Formula, Space group, Case, Functional, Result
SrCd2Cl6, P-31m, -, r²SCAN+rVV10, density 3.59 g/cm³; energy above competing phases 26 meV/atom; cohesive energy 3.29 eV/atom
pre-perovskite PbTiO3, I4/m, Mn on Ti's site, "the study of a defect (r²SCAN, against HSE06's band edges)", "defect's formation energy in mid-gap, under the growth that favours it 0.33 eV"
HgTeSe2, "P21/c, #14", -, r²SCAN+rVV10, density 6.97 g/cm³; energy above competing phases 51 meV/atom; cohesive energy 2.25 eV/atom
Al5Sb3Te3, "Cm, #8", neutral V_{Te}, r²SCAN+rVV10, change of the net moment by a vacancy 0.00 μB
wurtzite CdS, P63mc, (10-10) surface, the study of adsorption in HSE06 (starting from r²SCAN's structures), adsorption energy of H by HSE06 1.12 eV
CsGaP, Immm, "neutral Ga vacancy, Ga-rich", DFT (r2SCAN), formation energy 1.99 eV
GaNbO4, "C2/m, #12", -, hybrid DFT (HSE06), calculated least direct gap 5.41 eV; calculated band gap with spin-orbit coupling 5.12 eV
MgCu5, R32, interstitial O, DFT (r2SCAN), binding energy of one added O atom 1.24 eV; volume that one added O atom takes up 10.3 Å³; change of the cell's net moment with one O atom added 0.00 μB